DFT results

| Formula | Space group | Functional | Result |
|---|---|---|---|
| NbNS | P21/c | r²SCAN | mean nearest-neighbour (NN) distance of sulfur for a coordination number of 3 2.565 angstrom |
| ordered Hf0.5Zr0.5Se0.75S0.5Te0.75 | Pm | r²SCAN+D3(BJ) | mean nearest-neighbour (NN) distance of sulfur for a coordination number of 3 2.550 angstrom; mean nearest-neighbour (NN) distance of selenium for a coordination number of 3 2.685 angstrom |
| AlS2SeTeTlZn | P1 | HSE | mean nearest-neighbour (NN) distance of sulfur for a coordination number of 3 2.407 angstrom |
| N2Nb2OS | P-1 | r²SCAN | mean nearest-neighbour (NN) distance of sulfur for a coordination number of 3 2.491 angstrom |
| K2Ag2Cd2SeS3 | P1 | r²SCAN | mean nearest-neighbour (NN) distance of sulfur for a coordination number of 3 2.525 angstrom |
| S4Se2Sn2Te | C2 | r²SCAN+D3(BJ) | mean nearest-neighbour (NN) distance of sulfur for a coordination number of 3 2.615 angstrom; mean nearest-neighbour (NN) distance of selenium for a coordination number of 3 2.730 angstrom |
| Zr4Se3S5 | Cm | r²SCAN+D3(BJ) | mean nearest-neighbour (NN) distance of sulfur for a coordination number of 3 2.566 angstrom; mean nearest-neighbour (NN) distance of selenium for a coordination number of 3 2.685 angstrom |
| BrSSb2ScSe3 | Cm | r²SCAN | mean nearest-neighbour (NN) distance of sulfur for a coordination number of 3 2.574 angstrom; mean nearest-neighbour (NN) distance of selenium for a coordination number of 3 2.705 angstrom |
| HfPtS6Zr | Cm | r²SCAN+rVV10 | mean nearest-neighbour (NN) distance of sulfur for a coordination number of 3 2.508 angstrom |
| MgGaAlSeSTe2 | P1 | r²SCAN | mean nearest-neighbour (NN) distance of sulfur for a coordination number of 3 2.357 angstrom |
| GaS2ScSeTeZn | P1 | r²SCAN | mean nearest-neighbour (NN) distance of sulfur for a coordination number of 3 2.371 angstrom |
| AlSSe2TeTlZn | P1 | HSE | mean nearest-neighbour (NN) distance of sulfur for a coordination number of 3 2.410 angstrom |